Simulation summary

Formula	Space group	Case	Theory	Remark	Result
orthorhombic ordered Ge0.5Si0.5O2	No. 20	+1% strain applied along the [001] axis	PET-OMat-S (machine-learned potential)	-	strain energy 0.177 meV atom⁻¹; longitudinal stress in uniaxial tension (+) or compression (−) 0.391 GPa
Ta3VSe10	Cm	+1% biaxial strain in the (001) plane	MACE-MPA-0 (machine-learned potential)	doubtful: it relaxed to a cell whose proportions differ from the given one's by over 8%	strain energy 0.788 meV atom⁻¹; ⟨σ_∥⟩ (tension positive) 0.407 GPa
FeCoNi2	Pmm2	-1% biaxial strain in the (001) plane	PET-OMat-S (machine-learned potential)	-	strain energy 1.587 meV atom⁻¹; ⟨σ_∥⟩ (tension positive) -2.393 GPa
Pb2SSe	P4/mmm	+2% uniaxial strain along [001]	LAK	-	strain energy 3.624 meV atom⁻¹; longitudinal stress in uniaxial tension (+) or compression (−) 1.914 GPa
trigonal In6N2As3Sb	No. 156	-1% strain applied along the [11-20] axis	DFT-LDA	-	strain energy 0.535 meV atom⁻¹; longitudinal stress in uniaxial tension (+) or compression (−) -0.588 GPa
trigonal Sn2CuPt	No. 164	(0001) in-plane biaxial strain of -1.6%	PET-OMAD-S (machine-learned potential)	-	strain energy 5.492 meV atom⁻¹; ⟨σ_∥⟩ (tension positive) -2.793 GPa
tetragonal ordered HfSn0.5Si0.5O4	No. 119	(100) in-plane biaxial strain of +1.5%	r2SCAN meta-GGA	-	strain energy 5.897 meV atom⁻¹; ⟨σ_∥⟩ (tension positive) 5.163 GPa
Zr3N2O3	Cmc21	+0.75% biaxial strain in the (001) plane	GGA-PBEsol	-	strain energy 1.755 meV atom⁻¹; ⟨σ_∥⟩ (tension positive) 2.713 GPa
MoTe2	-	isolated sheet, +3% in-plane uniaxial strain perpendicular to the shortest lattice vector	Stillinger-Weber (force field)	-	strain energy 8.124 meV atom⁻¹; 2D uniaxial stress σ (positive in tension) 2.334 N/m
TaNbN2	P321	+1.5% uniaxial strain along [1-100], other dimensions held	SevenNet-l3i5 (machine-learned potential)	-	strain energy 3.181 meV atom⁻¹; longitudinal stress in uniaxial tension (+) or compression (−) 5.814 GPa
cubic perovskite NiKF3	-	-2.4% strain applied along the [110] axis	PET-OMat-S (machine-learned potential)	-	strain energy 2.449 meV atom⁻¹; longitudinal stress in uniaxial tension (+) or compression (−) -2.462 GPa
CoCu5Sn6	R-3	-1.5% biaxial strain in the (0001) plane	SevenNet-l3i5 (machine-learned potential)	-	strain energy 3.011 meV atom⁻¹; ⟨σ_∥⟩ (tension positive) -1.700 GPa
tetragonal AlIrRuTi	No. 99	-1.5% strain applied along the [001] axis	r2SCAN meta-GGA	-	strain energy 3.981 meV atom⁻¹; longitudinal stress in uniaxial tension (+) or compression (−) -6.066 GPa
monoclinic GeSi2O6	No. 5	+2.4% strain applied along the [100] axis	GGA-PBE	-	strain energy 1.407 meV atom⁻¹; longitudinal stress in uniaxial tension (+) or compression (−) 1.553 GPa
L10 PtFe	No. 123	(001) in-plane biaxial strain of +0.5%	PET-OMat-S (machine-learned potential)	-	strain energy 0.839 meV atom⁻¹; ⟨σ_∥⟩ (tension positive) 1.972 GPa
trigonal AlGa2N3	No. 156	+2.4% strain along the [11-20] axis, no transverse cell relaxation	PET-MAD-S 1.6+D3(BJ) (machine-learned potential)	-	strain energy 6.968 meV atom⁻¹; longitudinal stress in uniaxial tension (+) or compression (−) 8.339 GPa